Computed values

Within DFT-HSE06, Mg2BeTe3 (space group Cc, no. 9) is found to have a formation enthalpy of -0.83 eV per atom.
InB3AsPSb2 (space group P1, no. 1) was studied in DFT-r2SCAN, where its formation enthalpy equals 0.21 eV per atom.
Within DFT-r2SCAN, HfSi (space group Cmcm, no. 63) is found to have a formation enthalpy of -0.85 eV per atom. In experiments on HfSi (Pnma), the formation enthalpy is -34 kcal/mol, or -0.737 eV/atom (298 K, listed as formation energy).
β1-Cu3Al (space group Fm-3m) was studied in DFT-HSE06 (remark: doubtful: it includes the strain energy of another functional's geometry), where its formation enthalpy equals -0.18 eV per atom. In the lab, Cu3Al (phase not stated) shows a formation enthalpy of -16.8 kcal/mol (298 K).